First-principles data

Q: What does optB88-vdW give for a substitutional Sc impurity at the Ta site (Sc_Ta) (next to 3 S and 3 Se) in Mo2S5Se3Ta2 (#156) (1 in 6)?
A: The electronic density of states near the Fermi level (within about 0.4 eV) is 0.328 states/eV per atom.

Q: What does HSE06 give for a substitutional Co impurity at the Pt site (Co_Pt) in Mg5PtRh2 (#55) (1 in 4)?
A: The electronic density of states near the Fermi level (within about 0.4 eV) is 0.279 states/eV per atom.

Task: estimate the r2SCAN+D3(BJ) result for neutral Cu on the Sb site (Cu_Sb) (4-fold site) in CuLaPdSb2 (#129) (40-atom cell).
Answer: electronic density of states near the Fermi level (within about 0.4 eV) 0.395 states/eV per atom

Task: estimate the HSE06 result for the neutral O vacancy (V_O) (site 2 of 2) in MoO6Rh2 (#136) (36-atom cell).
Answer: electronic density of states near the Fermi level (within about 0.4 eV) 0.041 states/eV per atom

Task: estimate the GGA-PBEsol result for a substitutional Sc impurity at the Zr site (Sc_Zr) in AsAuZr4 (#124) (1 in 16).
Answer: electronic density of states near the Fermi level (within about 0.4 eV) 0.829 states/eV per atom

Q: What does vdW-DF3-opt1 give for neutral Au on the Sr site (Au_Sr) in AuF4Sr (#140) (24-atom cell)?
A: The electronic density of states near the Fermi level (within about 0.4 eV) is 0.436 states/eV per atom.

Q: What does vdW-DF-cx give for Cu2PdSiTe4 (#121)?
A: The electronic density of states near the Fermi level (within about 0.4 eV) is 0.533 states/eV per atom.

Q: What does TM give for Pt substituting for Ni in Rh7Ni2 (P-31m) (1 in 6)?
A: The electronic density of states near the Fermi level (within about 0.4 eV) is 1.506 states/eV per atom, the spin polarization near the Fermi level is -1.32 % and the maximum spin magnetic moment on a single atom is 0.732 Bohr magnetons.